| Compound | Symmetry | System | Method | Remark | Substitution energy [eV] |
|---|---|---|---|---|---|
| cotunnite-type CaH2 | Pnma | Y substituting for Ca, 1 in 8 | r²SCAN | - | 0.65 |
| ordered Si0.5Ge0.5 | P21/m | arsenic atom occupying a germanium lattice site (next to 3 Ge and 1 Si), under -1.2% of biaxial strain in the (001) plane ({110} on the underlying cubic axes), 1 in 16 | r²SCAN | doubtful: it includes the strain energy of another functional's geometry | 0.69 |
| SnSe2 | - | gallium atom occupying a tin lattice site in a sheet, 1 in 12 | PBEsol | - | 0.71 |
| CsCl-type IrGa | Pm-3m | Si substituting for Ga, 1 in 16 | SCAN | doubtful: it includes the strain energy of another functional's geometry | 0.25 |